Computed values

Task: estimate the PBEsol result for P substituting for Se (next to 1 Ge, 3 Li and 2 Zr) in Li2GeZrSe4 (space group P2/m) (1 in 16).
Answer: density of states within about 0.4 eV of the Fermi level 0.166 states/eV per atom

Task: estimate the r2SCAN result for Sc_Zr in Hf2N4NbZr (space group R-3m) (site fraction 1/4) (remark: doubtful).
Answer: density of states within about 0.4 eV of the Fermi level 0.341 states/eV per atom

Q: What does rev-vdW-DF2 give for neutral Ge_Ag (site 2 of 2) in Ag3GePd12 (space group P4/mmm) (supercell of 32 atoms)?
A: The density of states within about 0.4 eV of the Fermi level is 0.815 states/eV per atom.

Task: estimate the HSE06 result for CrTa2V (space group P4/mmm).
Answer: density of states within about 0.4 eV of the Fermi level 1.055 states/eV per atom and energy of mixing from V3Cr and Ta3Cr in the P4/mmm structure 16.32 meV/atom

Task: estimate the r2SCAN result for CoPd8 (space group I4/mmm).
Answer: density of states within about 0.4 eV of the Fermi level 0.995 states/eV per atom, spin polarisation near the Fermi level -35.25 % and largest spin moment on one atom 2.322 μB

Task: estimate the r2SCAN result for Co5GaMn4 (space group P4/mmm).
Answer: density of states within about 0.4 eV of the Fermi level 0.743 states/eV per atom, spin polarisation near the Fermi level 48.71 % and largest spin moment on one atom 3.123 μB

Task: estimate the PBEsol result for neutral V_Ge in Al4Ge2Mg2Rh (space group C2/m) (supercell of 36 atoms).
Answer: density of states within about 0.4 eV of the Fermi level 0.281 states/eV per atom

Task: estimate the MS0 result for La_Ba in Ba2Sn3Zn6 (space group P31m) (site fraction 1/6).
Answer: density of states within about 0.4 eV of the Fermi level 0.252 states/eV per atom

Q: What does rev-vdW-DF2 give for Ta4Pt (space group P-1)?
A: The density of states within about 0.4 eV of the Fermi level is 0.773 states/eV per atom.

Task: estimate the TM result for neutral Ni_i in AgNi2Te3 (space group P-3m1) (supercell of 36 atoms).
Answer: density of states within about 0.4 eV of the Fermi level 0.401 states/eV per atom

Q: What does OFR2 give for C2NTa3 (space group Ama2)?
A: The density of states within about 0.4 eV of the Fermi level is 0.441 states/eV per atom.

Q: What does r2SCAN+D3(BJ) give for In_V (site 2 of 2) in S8SnTaV2 (space group P2/m) (site fraction 1/4)?
A: The density of states within about 0.4 eV of the Fermi level is 0.308 states/eV per atom, the spin polarisation near the Fermi level is 75.73 %, the net spin moment of the cell is 3.989 μB and the largest spin moment on one atom is 1.636 μB.

Q: What does PBEsol give for Al4BN4P (space group Cm)?
A: The density of states within about 0.4 eV of the Fermi level is 0.087 states/eV per atom.

Task: estimate the r2SCAN result for hexagonal Re2U.
Answer: density of states within about 0.4 eV of the Fermi level 1.650 states/eV per atom

Q: What does r2SCAN give for neutral Ba_Mg (14-fold site) in Ba3Mg4Sr (space group P4/mmm) (supercell of 32 atoms)?
A: The density of states within about 0.4 eV of the Fermi level is 0.949 states/eV per atom.

Q: What does PBEsol give for CdHgS4Sn2 (space group P2/m)?
A: The density of states within about 0.4 eV of the Fermi level is 0.209 states/eV per atom.

Task: estimate the optB88-vdW result for neutral V_Rh in Rh3Sr2Zn (space group R-3m) (supercell of 24 atoms).
Answer: density of states within about 0.4 eV of the Fermi level 0.814 states/eV per atom

Q: What does LDA give for Bi substituting for Sn in SnSb11 (space group P3m1) (1 in 4)?
A: The density of states within about 0.4 eV of the Fermi level is 0.250 states/eV per atom.

Q: What does optB88-vdW give for neutral Au_In (site 1 of 5) in Au3In5Sn (space group P3m1) (supercell of 36 atoms)?
A: The density of states within about 0.4 eV of the Fermi level is 0.352 states/eV per atom.

Task: estimate the r2SCAN result for Fe_Pd in MoSi2-type PdTi2 (space group I4/mmm) (site fraction 1/9).
Answer: density of states within about 0.4 eV of the Fermi level 0.712 states/eV per atom

Q: What does rev-vdW-DF2 give for Cu2GeO6Sn (space group Pmm2)?
A: The density of states within about 0.4 eV of the Fermi level is 0.387 states/eV per atom.

Q: What does HSE06 give for Al_Ga (next to 4 Ga and 8 Ni) in delta-Ga3Ni5 (site fraction 1/12)?
A: The density of states within about 0.4 eV of the Fermi level is 0.310 states/eV per atom.

Task: estimate the LDA result for NbSi4Ti (space group F222).
Answer: density of states within about 0.4 eV of the Fermi level 0.292 states/eV per atom

Q: What does HISS give for AuC2SV4 (space group P-6m2)?
A: The density of states within about 0.4 eV of the Fermi level is 0.446 states/eV per atom.

Task: estimate the PBEsol result for neutral Zn_La in Al3GaLa2Zn4 (space group P-4m2) (supercell of 30 atoms).
Answer: density of states within about 0.4 eV of the Fermi level 0.337 states/eV per atom

Task: estimate the PBEsol result for Zr_Sr in Mg5Sr (space group P4/mmm) (site fraction 1/9) (remark: doubtful).
Answer: density of states within about 0.4 eV of the Fermi level 0.492 states/eV per atom

Task: estimate the r2SCAN result for P_Sn (site 1 of 4) in GeSi3Sn2 (space group P3m1) (site fraction 1/12).
Answer: density of states within about 0.4 eV of the Fermi level 0.174 states/eV per atom

Task: estimate the r2SCAN+rVV10 result for MnFe3B4 (space group Pmm2).
Answer: density of states within about 0.4 eV of the Fermi level 0.420 states/eV per atom, spin polarisation near the Fermi level -32.52 % and largest spin moment on one atom 2.496 μB

Q: What does r2SCAN+rVV10 give for N_C in CGePb2 (space group R3m) (dopant: N, 25%)?
A: The density of states within about 0.4 eV of the Fermi level is 0.300 states/eV per atom.

Q: What does HSE06 give for Al2Au4Sr3 (space group C2/m)?
A: The density of states within about 0.4 eV of the Fermi level is 0.455 states/eV per atom.

Q: What does HSE06 give for Co4Cu2Nb3Ta3 (space group I4/mmm) (remark: doubtful: the cells may differ in a second way, such as a distortion that only some of them made, so their differences needn't come from the stated change)?
A: The density of states within about 0.4 eV of the Fermi level is 0.609 states/eV per atom and the energy of mixing from Ta3Co2Cu and Nb3Co2Cu in the P4/mmm structure is -12.26 meV/atom.

Q: What does r2SCAN give for AlGaNb6 (space group Pm-3)?
A: The density of states within about 0.4 eV of the Fermi level is 1.173 states/eV per atom and the energy of mixing from Nb3Al and Nb3Ga in the Pm-3n structure is -3.196 meV/atom.